Simulation summary

[HSE06 on r2SCAN geometries] non-crystalline In–Ga–Zn oxide with [In]:[Ga]:[Zn] = 2:1:3, O atom (bonded to 2 In and 2 Zn; 3.34 Å from the defect) at an O vacancy holding two H (charge +2; as one H on metal and a hydroxyl; the missing O was bonded to 4 In; nearest metals In at 2.2 Å, In at 2.2 Å, In at 2.5 Å, Zn at 3.0 Å and In at 3.1 Å) (remark: such values missed their lab check; a learned potential made the glass; includes a lasting rearrangement of the glass): ¹⁷O QCC (C_Q) = 3.67 MHz
[LAK on r2SCAN geometries] non-crystalline In–Ga–Zn oxide with [In]:[Ga]:[Zn] = 2:1:1, O atom (bonded to 1 In, 1 Ga and 1 Zn; 2.76 Å from the defect) at interstitial H (charge -1; as H on metal; nearest metals Ga at 1.6 Å, In at 2.6 Å, Ga at 2.7 Å, Zn at 2.7 Å and Ga at 2.8 Å) (remark: such values missed their lab check; a learned potential made the glass; usually not the lowest form at this charge): ¹⁷O QCC (C_Q) = 4.92 MHz
[LAK on r2SCAN geometries] non-crystalline In–Ga–Zn oxide with [In]:[Ga]:[Zn] = 10:1:1, O atom (bonded to 2 In and 1 Ga; 2.64 Å from the defect) at interstitial H (charge -1; as H on metal; nearest metals Ga at 1.6 Å, In at 2.9 Å, In at 3.1 Å, Zn at 3.2 Å and In at 3.3 Å) (remark: such values missed their lab check; a learned potential made the glass; the structure isn't a minimum in HSE06; usually not the lowest form at this charge): ¹⁷O QCC (C_Q) = 2.88 MHz
[r²SCAN] amorphous In-Ga-Zn oxide (In:Ga:Zn = 1:4:1), O atom (bonded to 1 In and 2 Ga; 3.34 Å from the defect) at interstitial H (charge -1; as a hydroxyl; nearest metals Ga at 2.5 Å, In at 2.7 Å, In at 2.8 Å, In at 3.2 Å and Ga at 3.2 Å) (remark: such values missed their lab check; a learned potential made the glass; metals trap two of the electrons, and in HSE06 such forms are almost never as stable as charge +1; the sign means little, as η is near 1): ¹⁷O QCC (C_Q) = 4.95 MHz, asymmetry parameter η of the electric field gradient tensor = 0.90
[HSE06 on r2SCAN geometries] non-crystalline Ga-Zn oxide of metal composition Ga:Zn = 1:2, O atom (bonded to 2 Ga and 1 Zn; to 2 Ga and 2 Zn without the defect; 3.00 Å from the defect) at interstitial H (charge -1; as H on metal; nearest metals Zn at 1.6 Å, Zn at 2.0 Å, Zn at 2.4 Å, Ga at 2.5 Å and Ga at 2.9 Å) (remark: such values missed their lab check; a learned potential made the glass; usually not the lowest form at this charge; includes a lasting rearrangement of the glass): ¹⁷O QCC (C_Q) = 5.20 MHz
[r²SCAN] non-crystalline In-Zn oxide of metal composition In:Zn = 1:2, O atom (bonded to 2 In and 2 Zn; to 2 In and 3 Zn without the defect; 3.30 Å from the defect) at an O vacancy (charge 0; the missing O was bonded to 1 In and 3 Zn; nearest metals Zn at 1.7 Å, In at 2.4 Å, Zn at 2.4 Å, Zn at 2.7 Å and Zn at 3.0 Å) (remark: such values missed their lab check; a learned potential made the glass): ¹⁷O QCC (C_Q) = 1.80 MHz, asymmetry parameter η of the electric field gradient tensor = 0.63
[LAK on r2SCAN geometries] non-crystalline In-Ga oxide of metal composition In:Ga = 1:2, O atom (bonded to 1 In and 2 Ga; to 2 In and 2 Ga without the defect; 2.40 Å from the defect) at interstitial H (charge -1; as H on metal; nearest metals In at 1.7 Å, In at 2.3 Å, Ga at 3.0 Å, In at 3.1 Å and Ga at 3.1 Å) (remark: such values missed their lab check; a learned potential made the glass; usually not the lowest form at this charge): ¹⁷O QCC (C_Q) = -3.21 MHz
[LAK on r2SCAN geometries] glassy Ga2O3, O atom (bonded to 3 Ga; 2.82 Å from the defect) at interstitial H (charge +1; as a hydroxyl; nearest metals Ga at 2.4 Å, Ga at 2.7 Å, Ga at 3.1 Å, Ga at 3.3 Å and Ga at 3.3 Å) (remark: such values missed their lab check; a learned potential made the glass): ¹⁷O QCC (C_Q) = 5.90 MHz
[r²SCAN] non-crystalline Ga-Zn oxide of metal composition Ga:Zn = 5:1, O atom (bonded to 2 Ga and 1 Zn; 2.54 Å from the defect) at interstitial H (charge -1; as H on metal; nearest metals Zn at 1.7 Å, Ga at 1.7 Å, Zn at 2.8 Å, Ga at 3.1 Å and Ga at 3.1 Å) (remark: such values missed their lab check; a learned potential made the glass; usually not the lowest form at this charge): ¹⁷O QCC (C_Q) = 5.43 MHz, asymmetry parameter η of the electric field gradient tensor = 0.76
[r²SCAN] non-crystalline In-Zn oxide of metal composition In:Zn = 1:1, O atom (bonded to 1 In and 3 Zn at 1.99 to 2.18 Å), quenched, defect-free, sample ID 6 (remark: such values missed their lab check; a learned potential made the glass): ¹⁷O QCC (C_Q) = 3.33 MHz, asymmetry parameter η of the electric field gradient tensor = 0.74
[HSE06 on r2SCAN geometries] non-crystalline In–Ga–Zn oxide with [In]:[Ga]:[Zn] = 1:3:6, O atom (bonded to 1 Ga and 2 Zn; 3.17 Å from the defect) at interstitial H (charge -1; as H on metal; nearest metals Zn at 1.6 Å, Zn at 1.9 Å, Zn at 2.7 Å, Ga at 2.9 Å and Zn at 3.3 Å) (remark: such values missed their lab check; a learned potential made the glass; usually not the lowest form at this charge; includes a lasting rearrangement of the glass): ¹⁷O QCC (C_Q) = 5.44 MHz
[LAK on r2SCAN geometries] non-crystalline In–Ga–Zn oxide with [In]:[Ga]:[Zn] = 5:1:3, O atom (bonded to 3 In and 1 Zn; 2.60 Å from the defect) at an O vacancy with one H 3.7 Å away (charge +1; as H on metal; the missing O was bonded to 3 In and 1 Zn; the metals nearest to the vacant site are Zn at 1.6 Å, In at 2.1 Å, In at 2.6 Å, Zn at 3.0 Å and In at 3.0 Å) (remark: such values missed their lab check; a learned potential made the glass): ¹⁷O QCC (C_Q) = 2.24 MHz
[r²SCAN] amorphous Ga-Zn oxide (Ga:Zn = 2:1), O atom (bonded to 3 Ga at 1.85 to 1.93 Å), defect-free, quenched sample 4 (remark: such values missed their lab check; a learned potential made the glass): ¹⁷O QCC (C_Q) = 5.09 MHz, asymmetry parameter η of the electric field gradient tensor = 0.66
[LAK on r2SCAN geometries] non-crystalline In–Ga–Zn oxide with [In]:[Ga]:[Zn] = 4:1:1, O atom (bonded to 4 In; 3.87 Å from the defect) at interstitial H (charge -1; as a hydroxyl; nearest metals In at 2.6 Å, In at 2.7 Å, In at 2.7 Å, In at 2.7 Å and In at 2.7 Å) (remark: such values missed their lab check; a learned potential made the glass; the structure isn't a minimum in HSE06; it may ionize in a larger cell; metals trap two of the electrons, and in HSE06 such forms are almost never as stable as charge +1): ¹⁷O QCC (C_Q) = -3.27 MHz
[r²SCAN] amorphous In-Ga-Zn oxide (In:Ga:Zn = 5:1:6), O atom (bonded to 1 In and 3 Zn at 1.92 to 2.18 Å), defect-free, quenched sample 6 (remark: such values missed their lab check; a learned potential made the glass): ¹⁷O QCC (C_Q) = -1.73 MHz, asymmetry parameter η of the electric field gradient tensor = 0.57
[HSE06 on r2SCAN geometries] non-crystalline In-Ga oxide of metal composition In:Ga = 1:1, O atom (bonded to 2 In and 2 Ga; 2.89 Å from the defect) at an O vacancy (charge 0; the missing O was bonded to 3 Ga; nearest metals Ga at 1.4 Å, Ga at 1.9 Å, Ga at 2.3 Å, In at 3.4 Å and Ga at 3.7 Å) (remark: such values missed their lab check; a learned potential made the glass): ¹⁷O QCC (C_Q) = 3.80 MHz
[r²SCAN] amorphous In-Ga-Zn oxide (In:Ga:Zn = 3:1:1), O atom (bonded to 2 In, 1 Ga and 1 Zn; 3.96 Å from the defect) at an O vacancy (charge 0; the missing O was bonded to 1 In and 2 Ga; nearest metals In at 1.5 Å, Ga at 1.6 Å, Ga at 2.4 Å, Zn at 2.7 Å and In at 3.4 Å) (remark: such values missed their lab check; a learned potential made the glass; the sign means little, as η is near 1): ¹⁷O QCC (C_Q) = 2.78 MHz, asymmetry parameter η of the electric field gradient tensor = 0.96
[HSE06 on r2SCAN geometries] non-crystalline In–Ga–Zn oxide with [In]:[Ga]:[Zn] = 2:3:1, O atom (bonded to 2 Ga and 1 Zn; 2.62 Å from the defect) at interstitial H (charge -1; as a hydroxyl; nearest metals Ga at 2.6 Å, Ga at 2.6 Å, Ga at 2.8 Å, Ga at 3.4 Å and Zn at 3.4 Å) (remark: such values missed their lab check; a learned potential made the glass; it may ionize in a larger cell; metals trap two of the electrons, and in HSE06 such forms are almost never as stable as charge +1): ¹⁷O QCC (C_Q) = 4.59 MHz
[HSE06 on r2SCAN geometries] non-crystalline Ga-Zn oxide of metal composition Ga:Zn = 1:1, O atom (bonded to 2 Ga and 1 Zn; 3.19 Å from the defect) at interstitial H (charge -1; as H on metal; nearest metals Zn at 1.6 Å, Ga at 2.1 Å, Ga at 2.4 Å, Zn at 3.0 Å and Zn at 3.1 Å) (remark: such values missed their lab check; a learned potential made the glass; usually not the lowest form at this charge; the sign means little, as η is near 1): ¹⁷O QCC (C_Q) = -4.22 MHz
[HSE06 on r2SCAN geometries] non-crystalline In–Ga–Zn oxide with [In]:[Ga]:[Zn] = 1:1:4, O atom (bonded to 1 In and 3 Zn; 3.07 Å from the defect) at an O vacancy (charge 0; the missing O was bonded to 4 Zn; nearest metals Zn at 1.6 Å, Zn at 1.9 Å, Zn at 1.9 Å, Zn at 3.0 Å and In at 3.6 Å) (remark: such values missed their lab check; a learned potential made the glass): ¹⁷O QCC (C_Q) = -1.75 MHz
[HSE06 on r2SCAN geometries] non-crystalline In-Ga oxide of metal composition In:Ga = 1:5, O atom (bonded to 1 In and 2 Ga; 3.05 Å from the defect) at an O vacancy holding one H (charge +1; as H on metal; the missing O was bonded to 3 Ga; nearest metals Ga at 1.7 Å, Ga at 2.1 Å, Ga at 2.2 Å, Ga at 3.4 Å and Ga at 3.6 Å) (remark: such values missed their lab check; a learned potential made the glass; the structure isn't a minimum in HSE06): ¹⁷O QCC (C_Q) = 6.32 MHz
[r²SCAN] non-crystalline In-Ga oxide of metal composition In:Ga = 2:1, O atom (bonded to 3 In at 2.08 to 2.19 Å), quenched, defect-free, sample ID 8 (remark: such values missed their lab check; a learned potential made the glass): ¹⁷O QCC (C_Q) = 2.50 MHz, asymmetry parameter η of the electric field gradient tensor = 0.69
[HSE06 on r2SCAN geometries] non-crystalline Ga-Zn oxide of metal composition Ga:Zn = 1:5, O atom (bonded to 1 Ga and 2 Zn; 2.87 Å from the defect) at an O vacancy (charge 0; the missing O was bonded to 1 Ga and 3 Zn; nearest metals Zn at 1.5 Å, Zn at 1.6 Å, Zn at 1.6 Å, Ga at 2.6 Å and Zn at 3.2 Å) (remark: such values missed their lab check; a learned potential made the glass; the sign means little, as η is near 1): ¹⁷O QCC (C_Q) = 4.98 MHz
[LAK on r2SCAN geometries] glassy InGaZnO4, O atom (bonded to 1 In, 1 Ga and 1 Zn; 3.64 Å from the defect) at an O vacancy holding one H (charge -1; as H on metal; the missing O was bonded to 2 Ga and 1 Zn; nearest metals Ga at 1.4 Å, Zn at 1.9 Å, Ga at 2.3 Å, Ga at 3.0 Å and Zn at 3.4 Å) (remark: such values missed their lab check; a learned potential made the glass; it may ionize in a larger cell; metals trap two of the electrons, and in HSE06 such forms are almost never as stable as charge +1): ¹⁷O QCC (C_Q) = 3.23 MHz
[HSE06 on r2SCAN geometries] non-crystalline In–Ga–Zn oxide with [In]:[Ga]:[Zn] = 3:2:1, O atom (bonded to 1 In, 1 Ga and 1 Zn at 1.85 to 2.17 Å), quenched, defect-free, sample ID 4 (remark: such values missed their lab check; a learned potential made the glass): ¹⁷O QCC (C_Q) = 5.76 MHz
[r²SCAN] non-crystalline In-Ga oxide of metal composition In:Ga = 3:1, O atom (bonded to 2 In and 2 Ga at 1.94 to 2.36 Å), quenched, defect-free, sample ID 8 (remark: such values missed their lab check; a learned potential made the glass): ¹⁷O QCC (C_Q) = -4.12 MHz, asymmetry parameter η of the electric field gradient tensor = 0.64
[r²SCAN] non-crystalline In-Zn oxide of metal composition In:Zn = 2:1, O atom (bonded to 3 In and 1 Zn; 3.07 Å from the defect) at an O vacancy (charge +2; the missing O was bonded to 3 In; nearest metals In at 2.1 Å, In at 2.5 Å, In at 2.8 Å, Zn at 3.0 Å and Zn at 3.3 Å) (remark: such values missed their lab check; a learned potential made the glass; includes a lasting rearrangement of the glass): ¹⁷O QCC (C_Q) = 5.04 MHz, asymmetry parameter η of the electric field gradient tensor = 0.30
[r²SCAN] amorphous In-Ga-Zn oxide (In:Ga:Zn = 1:2:1), O atom (bonded to 1 In, 1 Ga and 1 Zn; 3.75 Å from the defect) at interstitial H (charge -1; as a hydroxyl; nearest metals Zn at 2.2 Å, Ga at 2.2 Å, In at 2.7 Å, Zn at 2.8 Å and Ga at 3.1 Å) (remark: such values missed their lab check; a learned potential made the glass; metals trap two of the electrons, and in HSE06 such forms are almost never as stable as charge +1): ¹⁷O QCC (C_Q) = 4.02 MHz, asymmetry parameter η of the electric field gradient tensor = 0.60